DFT results

Q: What does rev-vdW-DF2//r²SCAN+rVV10 give for the reaction O-HfCl3* + H2O → O-HfCl2(OH)* + HCl (co-reactant's ligand exchange; following O-H* + HfCl4 → O-HfCl3* + HCl; the grafted Hf is bonded to two O and one OH of the surface) on hydroxylated monoclinic HfO2(-111), with 2.3 terminal OH and 2.3 bridging OH per nm² (1.31 nm² cell) (remark: not checked against measurements)?
A: The E_ads of the unreacted molecule (negative = bound) is -1.28 eV and the reaction energy with both reactants and products at infinite separation is -0.14 eV.

Q: What does a collision-limit estimate on ωB97M-V//PBE0-D3(BJ) give for the gas-phase reaction WCl5(NH2Me) → WCl5 + MeNH2 (remark: not checked against measurements; spin-orbit coupling is treated only roughly)?
A: The log10 k∞ (s⁻¹), upper bound, 200 °C is 3.8, the log10 k∞ (s⁻¹), upper bound, 300 °C is 6.3 and the log10 k∞ (s⁻¹), upper bound, 400 °C is 8.0.

Task: estimate the harmonic transition-state theory on rev-vdW-DF2 result for SiH4* dissociation to SiH3* + H* over Cl-precovered (10.3 nm⁻²), Si-terminated C54-TiSi2(111) (surface cell area 1.36 nm²) (remark: this method missed its lab check on clean surfaces' barriers; the layer has a lower arrangement that the search missed; the surface itself rearranges; counts from the reactant's rearranged layer; the top may be too high, as its layer is in a higher form than the reactant's; may include a further rebuilding of the surface).
Answer: log10(sr) at 300 °C, with sr the reactive sticking coefficient without blocking by the layer -10.1

Task: estimate the LAK ΔSCF on r²SCAN geometries result for an O atom (neighbours Zn at 1.85 Å (which has 3 O), Ga at 1.90 Å (4 O), In at 2.12 Å (3 O); 2.68 Å from the defect) at an O vacancy (charge 0; the missing O was bonded to 2 In and 1 Zn; nearest metals In at 2.1 Å, In at 2.2 Å, Zn at 2.5 Å, Zn at 2.8 Å and Zn at 3.6 Å) in InGaZnO4 (amorphous, low density, 4.75 g/cm³) (remark: not checked against measurements; a learned potential made the glass).
Answer: ΔBE(O 1s) relative to the O mean in the defect-free film 0.34 eV